* MoWS₃Se [No. 44], Fe at the Mo position (Fe_Mo) (site 1 of 2), 1 in 4: rVV10 total magnetic moment per cell 2.004 μB, largest local magnetic moment (spin contribution) 1.869 μB
* rhombohedral moly disulfide, Si at the Mo position (Si_Mo), 1 in 12: r²SCAN+D3(BJ) total magnetic moment per cell 2 μB, largest local magnetic moment (spin contribution) 0.283 μB
* HP-clinoenstatite magnesium metasilicate, C at the O position (C_O) (4-fold site), 8.33% C: r²SCAN+D3(BJ) total magnetic moment per cell 2 μB, largest local magnetic moment (spin contribution) 0.822 μB
* Li5PbNb2O8 [P2], close pair: GGA-PBEsol (remark: doubtful: the moment doesn't fit the electron count, so bands are partly filled on this k-mesh) total magnetic moment per cell 0.665 μB, largest local magnetic moment (spin contribution) 0.058 μB
* NiPdBaO₄ [No. 74], Sr at the Ba position (Sr_Ba), 1 in 4: r²SCAN+rVV10 total magnetic moment per cell 8 μB, largest local magnetic moment (spin contribution) 1.635 μB
* AgYNa₂I₆ [No. 146], neutral missing I atom (V_I) (3-fold site), 30-atom cell: LAK total magnetic moment per cell 1 μB, largest local magnetic moment (spin contribution) 0.201 μB
* Y₂SrF₈ [No. 123], S at the F position (S_F), 1 in 24: r²SCAN total magnetic moment per cell 1 μB, largest local magnetic moment (spin contribution) 0.781 μB
* ScGaAlN3 [P63mc], C substituting for N (next to 3 Al and 1 Sc), 1 in 18: r²SCAN+D3(BJ) total magnetic moment per cell 1 μB, largest local magnetic moment (spin contribution) 0.521 μB